Calculated properties

| Formula | System | Method | Remark | Result |
|---|---|---|---|---|
| HfO2/SiO2 on a (001)-oriented silicon substrate | Si dangling bond (backed by two Si and one O) with Sb in place of the Si (charge 0; 0.3 Å into the Si from the Si/SiO2 interface at the channel's upper face; nearest its centre are Sb at 0.0 Å, O at 2.0 Å and Si at 2.5 Å) in a stack | PBEsol on HSE06 geometries | atoms' shifts narrowly missed their lab check; one small model of the interface | initial-state Si 2p core-electron binding energy shift (ΔCEBE) induced by the defect on one atom lying 3.5 Å from its centre, the higher in value of 2 classes at that radius 0.05 eV; defect-induced O 1s core-level binding-energy shift without final-state effects, for an individual atom 3.5 Å from the defect centre 0.04 eV; defect-induced Si 2p core-level binding-energy shift without final-state effects, for an individual atom 3.7 Å from the defect centre 0.00 eV; average initial-state Si 2p BE shift due to the defect for 2 atoms 3.8 Å from its center 0.03 eV; defect-induced O 1s core-level binding-energy shift without final-state effects, for an individual atom 3.8 Å from the defect centre 0.03 eV; average initial-state Si 2p BE shift due to the defect for 2 atoms 3.9 Å from its center -0.01 eV |
| (111)Si/SiO2 structure | O vacancy (charge 0; 2.5 Å into the amorphous SiO2 from the interface; nearest its centre are Si at 1.2 Å, Si at 1.5 Å and O at 1.9 Å) in a stack | PBEsol on HSE06 geometries | atoms' shifts narrowly missed their lab check; one small model of the interface | defect-induced Si 2p core-level binding-energy shift without final-state effects, for an individual atom 1.2 Å from the defect centre -0.24 eV; defect-induced Si 2p core-level binding-energy shift without final-state effects, for an individual atom 1.5 Å from the defect centre -0.24 eV; defect-induced O 1s core-level binding-energy shift without final-state effects, for an individual atom 1.9 Å from the defect centre 0.04 eV; defect-induced O 1s core-level binding-energy shift without final-state effects, for an individual atom 2.3 Å from the defect centre 0.11 eV; defect-induced O 1s core-level binding-energy shift without final-state effects, for an individual atom 2.4 Å from the defect centre 0.04 eV; change in O 1s binding energy on introducing the defect (initial-state model, single atom, lower in value of 2 kinds of site 2.5 Å from the defect centre) 0.00 eV |
| Hf0.5Zr0.5O2/SiO2 on a (001)-oriented silicon substrate | O vacancy (charge 0; 0.1 Å into the amorphous Hf0.5Zr0.5O2 from the SiO2/Hf0.5Zr0.5O2 interface nearest the channel's lower face; nearest its centre are Si at 1.3 Å, Zr at 2.0 Å and O at 2.4 Å) in a stack | PBEsol on HSE06 geometries | atoms' shifts narrowly missed their lab check; one small model of the interface | defect-induced Si 2p core-level binding-energy shift without final-state effects, for an individual atom 1.3 Å from the defect centre -0.53 eV; defect-induced Zr 3d core-level binding-energy shift without final-state effects, for an individual atom 2.0 Å from the defect centre 0.32 eV; defect-induced O 1s core-level binding-energy shift without final-state effects, for an individual atom 2.4 Å from the defect centre -0.35 eV; defect-induced O 1s core-level binding-energy shift without final-state effects, for an individual atom 2.6 Å from the defect centre -0.24 eV; change in O 1s binding energy on introducing the defect (initial-state model, single atom, lower in value of 2 kinds of site 2.7 Å from the defect centre) -0.31 eV; initial-state O 1s core-electron binding energy shift (ΔCEBE) induced by the defect on one atom lying 2.7 Å from its centre, the higher in value of 2 classes at that radius 0.08 eV |
| nitrided SiO2 on the 4H-SiC{0001} faces | interstitial H (charge -1; 2.1 Å into the amorphous SiO2 from the interface at the Si face (0001) of 4H-SiC; nearest its centre are H at 0.0 Å, Si at 1.5 Å and H at 1.9 Å) in a stack | PBEsol on HSE06 geometries | atoms' shifts narrowly missed their lab check; one small model of the interface | defect-induced Si 2p core-level binding-energy shift without final-state effects, for an individual atom 3.1 Å from the defect centre -0.40 eV; defect-induced O 1s core-level binding-energy shift without final-state effects, for an individual atom 3.2 Å from the defect centre -1.30 eV; defect-induced O 1s core-level binding-energy shift without final-state effects, for an individual atom 3.3 Å from the defect centre -0.43 eV; change in Si 2p binding energy on introducing the defect (initial-state model, single atom, lower in value of 2 kinds of site 3.4 Å from the defect centre) -0.90 eV; initial-state Si 2p core-electron binding energy shift (ΔCEBE) induced by the defect on one atom lying 3.4 Å from its centre, the higher in value of 2 classes at that radius -0.38 eV; defect-induced Si 2p core-level binding-energy shift without final-state effects, for an individual atom 3.5 Å from the defect centre -0.40 eV |
| (111)Si/Si3N4 structure | N vacancy (charge 0; spin moment 1 μB; 4.2 Å into the amorphous Si3N4 from the interface; nearest its centre are Si at 1.3 Å, Si at 1.7 Å and N at 2.4 Å) in a stack | PBEsol on HSE06 geometries | atoms' shifts narrowly missed their lab check; one small model of the interface; atoms move off their sites | defect-induced Si 2p core-level binding-energy shift without final-state effects, for an individual atom 1.3 Å from the defect centre 0.13 eV; defect-induced Si 2p core-level binding-energy shift without final-state effects, for an individual atom 1.7 Å from the defect centre -0.15 eV; defect-induced N 1s core-level binding-energy shift without final-state effects, for an individual atom 2.4 Å from the defect centre 0.00 eV; average initial-state N 1s BE shift due to the defect for the 2 atoms in the lower-valued of 2 groups 2.6 Å from its center -0.04 eV; initial-state N 1s core-electron binding energy shift (ΔCEBE) induced by the defect on one atom lying 2.6 Å from its centre, the higher in value of 2 classes at that radius 0.23 eV; defect-induced N 1s core-level binding-energy shift without final-state effects, for an individual atom 2.7 Å from the defect centre 0.04 eV |